- tetragonal caesium lead iodide (CsPbI₃) (#127): PBE computed bandgap 1.59 eV
- wurtzite SiGe (#186): HSE06 computed bandgap 1.03 eV; vs experimental value: Si0.5Ge0.5 (alloy, amorphous): optical gap 1.45 eV (film, hydrogenated a-Si,Ge:H, about 50 at.% Ge, glow discharge, Tauc plot)
- trigonal TiWS₃Se (#156): LDA computed bandgap 0.00 eV
- cubic scandium dodecaboride (ScB₁₂) (#225): LDA computed bandgap 0.00 eV; vs experimental value: ScB12 (phase not stated): band gap 0 eV (a metal, no gap)
- trigonal Cd₃Be₃S₅Se (#156), +1% uniaxial strain along [0001]: HSE06@PBE computed bandgap 2.50 eV
- monoclinic hafnium(IV) chloride (HfCl₄) (#13): GW (G0W0 from PBE) computed bandgap 6.43 eV
- tetragonal CaCo₂Ge₂ (#139), on the lattice of CaPd2Ge2: AM05 computed bandgap 0.00 eV
- trigonal MoVSeTe₃ (#156): r2SCAN+rVV10 (remark: doubtful: so small a gap may close between the k-points) computed bandgap 0.03 eV
- rhombohedral GeSi₆ (#160), -1% biaxial strain in the (0001) plane: LDA computed bandgap 0.32 eV
- tetragonal CdBrI (#115), on the lattice of HgBrI: r2SCAN+rVV10 computed bandgap 2.28 eV
- manganese(II) titanate-I: revTPSS computed bandgap 1.59 eV
- trigonal tricalcium diphosphide (Ca₃P₂) (#164): HSE06 computed bandgap 2.08 eV